Computed values

Within ωB97M-V//ωB97X-D3(BJ), gaseous Hf(NHMe)(OMe)3 (name: trimethoxo(methylamido)hafnium) (remark: the ion is at best metastable) is found to have a Hf 6s weight in the excess-electron MO of the relaxed anion of 30 %, a Hf 5d weight in the excess-electron MO of the relaxed anion of 29 %, a fraction of the relaxed anion's excess-electron orbital outside the occupied free-atom shells of 28 % and a root-mean-square radius of the excess electron's orbital at the optimized anion geometry of 2.7 Å. gaseous HfOF (name: fluorooxohafnium) was studied in ωB97M-V//ωB97X-D3(BJ), where its Hf 6s weight in the excess-electron MO of the relaxed anion equals 71 %, its Hf 5d weight in the excess-electron MO of the relaxed anion equals 14 %, its fraction of the relaxed anion's excess-electron orbital outside the occupied free-atom shells equals 12 % and its root-mean-square radius of the excess electron's orbital at the optimized anion geometry equals 2.1 Å.